DFT results

dissociative ionization of gaseous Sn(NH2)3 by electron impact to give Sn(NH2)2 + NH2⁺ + 2 e⁻; r²SCAN-D4//ωB97X-D3(BJ) (remark: not checked against measurements); thermochemical threshold at 0 K: 12.36 eV
zincblende boron arsenide, germanium substitutional on arsenic (Ge_As), [defect] = 1×10²⁰ cm⁻³, q = -1, ignoring scattering from mobile carriers; PBEsol (partly with r²SCAN force constants) + T-matrix and Boltzmann transport (remark: the same calculation in r2SCAN missed its lab check on dopants that give free carriers; the change in the bonds probably reaches beyond the atoms calculated); ⟨τph-def⁻¹⟩ at 1.5 THz (IFC perturbation only): 0.0043 ns⁻¹; ⟨τph-def⁻¹⟩ at 2 THz (IFC perturbation only): 0.014 ns⁻¹; ⟨τph-def⁻¹⟩ at 3 THz (IFC perturbation only): 0.12 ns⁻¹; ⟨τph-def⁻¹⟩ at 4 THz (IFC perturbation only): 1.9 ns⁻¹; ⟨τph-def⁻¹⟩ at 6 THz (IFC perturbation only): 5.1 ns⁻¹; ⟨τph-def⁻¹⟩ at 8 THz (IFC perturbation only): 4.4 ns⁻¹